Calculated properties

When H-covered Rh(100) at a coverage of 13.9 H atoms/nm², starting from the clean surface (1.15 nm^2 surface supercell) is calculated with r2SCAN+rVV10 (remark: from a provisional projection; its electronic state is in doubt; r2SCAN+rVV10's magnetism here may be an artefact), the pre-modification mean ICOHP of the Rh-Rh back bonds that survive, at surface Rh that becomes bonded to 2 added H is -1.33 eV and the avg. ICOHP (Rh–Rh back bonds, intact), after modification, surface Rh bound to 2 added H is -1.18 eV.